First-principles data

compound & space group & case & functional & remark & result \\
\hline
midpoint geometry between the AbA-BcB and AbA-CaC stacking orders of R-type bilayer WS$_2$ & - & 2 GPa out-of-plane compression, bottom-to-top site notation, anions capitalized & HSE06-D3(BJ) on r2SCAN+rVV10 geometries & not checked against measurements; sensitive to the layer spacing, which this method didn't relax & enthalpy relative to AbA BcB stacking 37.05 meV per unit cell \\
reaction Mo((CH3)3CN)2(N(CH3)2)2* → Mo((CH3)3CN)(N(CH3)2)2* + (CH3)3CN* on Mo/N-terminated β-Mo2N(001) & - & - & r2SCAN+rVV10//rev-vdW-DF2 & the same calculation in rev-vdW-DF2 missed its lab check; the program warned about an electronic state & activation barrier relative to the adsorbed reactant 1.36 eV; transition-state energy relative to the gas-phase reactant -4.88 eV \\
zinc-blende SiGe & No. 216 & interstitial tungsten atom, alloy with ordered site occupancies, energetically preferred defect structure taken separately for each charge & DD-r2SCAN & not checked against measurements & relaxation volume in charge state +1 with the Fermi level at the valence band maximum 7.3 Å^3; Ω$_{rel}$ for q = +1 with E$_F$ at the conduction-band minimum 4.6 Å^3; dE_f/dε_∥ ((001) biaxial strain, tension positive, charge state +1, E$_F$ = E$_{VBM}$) -51 meV/%; minimum ∂E$_{form}$/∂ε over orientations, uniaxial tension along [110] with lateral relaxation, charge state +1, Fermi level at E$_v$ -26 meV/%; strain coefficient of the formation energy (tension positive) for uniaxial loading along [110] with free lateral relaxation, most positive over orientations, charge +1, Fermi level at E$_V$ -23 meV/% \\
gas-phase EI fragmentation SO$_2$H$_2$ + e⁻ → [HSO$_2$]⁺ (rearrangement ion) + H + 2e⁻ & - & - & ωB97M-V//ωB97X-D3(BJ) & not checked against measurements & thermochemical threshold at 0 K 10.71 eV \\